compound, space group, method, result
IrRhIn4, P4/mmm, PBEsol+DMFT, largest persistent d-electron local moment in the paramagnet 0.039 Bohr magnetons; max. d-shell μ_inst 1.095 Bohr magnetons; quasiparticle mass enhancement 1.025
RbK4CuBi2, R-3m, GGA-PBEsol, formation enthalpy -0.30 eV/atom
Mn2Co3Pt4Ni3, P2/m, MACE-MPA-0 (machine-learned potential), formation enthalpy -0.09 eV/atom
Cs2WBr4I2, I4/mmm, SevenNet-l3i5 (machine-learned potential), C44 4.31 GPa; ν_VRH 0.323; polycrystalline P-wave velocity 1.637 km/s; aggregate shear-wave velocity VS 0.838 km/s; ΘD (elastic) 81.53 K
Pb4SnSe3Te2, I4mm, sX-LDA, calculated band-gap energy 0.51 eV
Hf2AuAl, I4/mmm, GW (G₀W₀@PBE), calculated band-gap energy 0.00 eV
TaSn2Se6, C2/m, r2SCAN meta-GGA, average DOS within approximately ±0.2 eV of the Fermi level 0.194 states/eV per atom
Cs2ReCl6, Fm-3m, GGA-PBEsol, E_onset (α = 10 μm⁻¹) 2.948 eV; R(589 nm) 13.17 %; index of refraction at 589 nm 2.139; absorption index k at 589 nm 0.000; index of refraction at 193 nm 2.225; absorption index k at 193 nm 0.492